Simulation summary

| Formula | Symmetry | Case | Method | Remark | Core-level O 1s binding-energy shift (relative to the perfect crystal) [eV] | Initial-state part of the O 1s shift (relative to the perfect crystal) [eV] | Final-state (screening) part of the O 1s shift (relative to the perfect crystal) [eV] |
|---|---|---|---|---|---|---|---|
| cubic Y₂O₃ | Ia3̄, #206 | substitutional Si on the Y site paired with substitutional Zr on the Y site, charge -2, on the Y site with 6 O at 2.25 to 2.33 Å and the Y site with 6 O at 2.28 Å, atom: O with 1 Zr at 1.95 Å and 2 Y at 2.19 to 2.35 Å, 2.0 Å from the defect | r2SCAN ΔSCF | such values missed their lab check | -1.12 | -0.92 | -0.20 |